Computed values

| crystal | case | theory | remark | result |
|---|---|---|---|---|
| Y-doped rutile TiO₂ with 1 Y replacing Ti and 1 interstitial H per 16 formula units | space group P1, lowest-energy configuration sampled, fully relaxed at zero pressure, a ≤ b in the parent rutile frame | r²SCAN+rVV10 | not checked against measurements; the rutile cell can't hold a distortion that may lower it | lattice parameter a 4.587 Å; lattice parameter b 4.661 Å; unit-cell edge length c 2.991 Å; volume per formula unit 31.98 Å³; maximum lattice angle deviation from 90° 0.9 deg |
| zinc blende GaN doped with 50% Y on the cation sites | fully relaxed, single Ga₂₄Y₂₄N₄₈ SQS | LDA | not checked against measurements | lattice parameter a 4.814 Å |